Crystal	Symmetry	System	Theory	Remark	Result
orthorhombic MoMn3	Cmcm	-	MACE-MPA-0 (machine-learned potential)	-	G_VRH 65.94 GPa; VRH Young's modulus 168.4 GPa; Poisson's ratio (Voigt–Reuss–Hill average) 0.277; polycrystalline longitudinal sound velocity 4.953 km s⁻¹; aggregate shear-wave velocity VS 2.750 km s⁻¹; Debye temperature from elastic constants 393.8 K
tetragonal Ca2Sr2SiGe	P-4m2	-	vdW-DF-C09	-	G_VRH 17.74 GPa; VRH Young's modulus 45.44 GPa; C11 57.21 GPa; C12 32.34 GPa; C13 14.24 GPa
tetragonal Ag2MgSnS4	I-42m	-	PET-OMat-S (machine-learned potential)	-	G_VRH 16.26 GPa; VRH Young's modulus 44.10 GPa; C11 62.70 GPa; C12 46.48 GPa; C13 44.15 GPa; C33 66.16 GPa
Pd2CuSn	P4/mmm	-	PET-OMat-S (machine-learned potential)	-	G_VRH 45.47 GPa; VRH Young's modulus 122.6 GPa; C11 172.1 GPa; C12 106.8 GPa; C13 117.4 GPa; C33 182.6 GPa
triclinic W2Mo4AlGa	P-1	ordered variant in P-1	SevenNet-0 (machine-learned potential)	-	G_VRH 88.07 GPa; VRH Young's modulus 236.8 GPa; highest zone-center phonon frequency of the computed cell 316.5 1/cm; energy relative to the ordered Pmmm structure -2.229 meV atom⁻¹; Poisson's ratio (Voigt–Reuss–Hill average) 0.345; polycrystalline longitudinal sound velocity 5.718 km s⁻¹
cubic NiBr2	Pa-3	-	PET-OMat-S (machine-learned potential)	not the ground state	G_VRH 23.22 GPa; VRH Young's modulus 60.70 GPa; C11 83.65 GPa; C12 36.78 GPa; C44 23.09 GPa; Poisson's ratio (Voigt–Reuss–Hill average) 0.307
cubic C6N4	Pm-3m	-	PET-OMat-S+D3(BJ) (machine-learned potential)	-	G_VRH 319.7 GPa; VRH Young's modulus 745.9 GPa; ΔE relative to P21/c -284.9 meV atom⁻¹; Poisson's ratio (Voigt–Reuss–Hill average) 0.167; polycrystalline longitudinal sound velocity 15.67 km s⁻¹; aggregate shear-wave velocity VS 9.912 km s⁻¹
tetragonal MgIr8	I4/mmm	-	GFN1-xTB (tight binding)	-	G_VRH 43.75 GPa; VRH Young's modulus 118.9 GPa; C11 197.2 GPa; C12 126.4 GPa; C13 89.88 GPa; C33 259.5 GPa